DFT results

Compound  Space group  Method  Directionally averaged hole effective mass (harmonic mean) [m₀]
tetragonal PbZrO2Se  #123  GLLB-SC  0.194